compound, theory, remark, activation barrier relative to the adsorbed reactant [eV], energy of the activated complex relative to the reactant in the gas phase [eV]
decomposition step of surface-bound cyclic C(CH2CH3)CH2CH2CH2CH2CH to cyclic C(CH2CH3)CH2CH2CH2CHCH plus adsorbed H on Ru(0001), optB88-vdW//rev-vdW-DF2, the same calculation in rev-vdW-DF2 missed its lab check, 0.18, -1.26